Crystal; Space group; Method; Remark; Highest Γ-point phonon frequency [cm-1]
MnC12N4H8Se2Cl2; No. 2; r2SCAN+rVV10; without LO-TO splitting; 3211